DFT results

According to GGA-PBEsol, TaCrAlC (P-6m2) has a density of states within about 0.4 eV of the Fermi level of 0.625 states/eV per atom, a spin polarisation near the Fermi level of 5.89 % and a largest spin moment on one atom of 0.196 μB.
At the MVS level, niobium substituting for tantalum (Nb$_{Ta}$) in Ba$_3$Ta$_2$O$_7$ (I4/mmm) (25% Nb) shows a density of states within about 0.4 eV of the Fermi level of 0.255 states/eV per atom.
According to r2SCAN+D3(BJ)+SOC, silicon substituting for gallium (Si$_{Ga}$) (site 1 of 3) in InGa$_3$As$_3$Sb (R3m) (1 in 12) has a density of states within about 0.4 eV of the Fermi level of 0.141 states/eV per atom.
According to r²SCAN, neutral boron in an interstitial position (B$_{i}$) in CuIn (P6$_3$/mmc) (24-atom cell) (remark: doubtful) has a density of states within about 0.4 eV of the Fermi level of 0.321 states/eV per atom.
At the GGA-PBEsol level, tungsten substituting for titanium (W$_{Ti}$) (site 1 of 3) in NbTi$_5$C$_6$ (P$\bar{3}$m1) (1 in 20) shows a density of states within about 0.4 eV of the Fermi level of 0.257 states/eV per atom.
According to vdW-DF2, the neutral palladium vacancy (V$_{Pd}$) (12-fold site) in HfPd$_5$Zn (P4/mmm) (28-atom cell) has a density of states within about 0.4 eV of the Fermi level of 0.377 states/eV per atom.
According to r2SCAN+SOC, the neutral indium vacancy (V$_{In}$) (site 1 of 5) in Ba$_2$AgIn$_7$ (P$\bar{4}$m2) (30-atom cell) has a density of states within about 0.4 eV of the Fermi level of 0.409 states/eV per atom.
At the HSE12 level, antimony substituting for magnesium (Sb$_{Mg}$) in MgCuSnS$_4$ (Imma) (1 in 4) shows a density of states within about 0.4 eV of the Fermi level of 0.296 states/eV per atom.
According to r²SCAN, Y$_3$RhPd$_2$InSn$_2$ (Cm) has a density of states within about 0.4 eV of the Fermi level of 0.493 states/eV per atom.
At the rVV10 level, Nb$_2$MoVS$_8$ (Pmm2) shows a density of states within about 0.4 eV of the Fermi level of 0.490 states/eV per atom, a spin polarisation near the Fermi level of -14.18 % and a largest spin moment on one atom of 1.012 μB.
At the r²SCAN level, the neutral platinum vacancy (V$_{Pt}$) (site 1 of 3) in Pt$_5$Cu (Cmmm) (36-atom cell) shows a density of states within about 0.4 eV of the Fermi level of 1.021 states/eV per atom.
According to r2SCAN+SOC, YAu$_5$ (F$\bar{4}$3m) has a density of states within about 0.4 eV of the Fermi level of 0.477 states/eV per atom.
According to GGA-PBEsol, a neutral Mg vacancy (site 2 of 3) in Ba2Mg4GaSn3 (P-4m2) (30-atom cell) has a density of states within about 0.4 eV of the Fermi level of 0.454 states/eV per atom.
According to DFT-LDA, zirconium substituting for scandium (Zr$_{Sc}$) (next to 1 Co and 7 Ir) in Sc$_3$Ir$_2$Co (P$\bar{3}$m1) (16.7% Zr) has a density of states within about 0.4 eV of the Fermi level of 0.518 states/eV per atom, a net spin moment of the cell of 0.973 μB and a largest spin moment on one atom of 0.556 μB.
At the HISS level, silver substituting for palladium (Ag$_{Pd}$) in TaPd$_2$ (Immm) (1 in 18) shows a density of states within about 0.4 eV of the Fermi level of 0.435 states/eV per atom.
According to HSE12s, iridium substituting for platinum (Ir$_{Pt}$) in PtAg$_3$ (Pm$\bar{3}$m) (1 in 8) has a density of states within about 0.4 eV of the Fermi level of 0.274 states/eV per atom.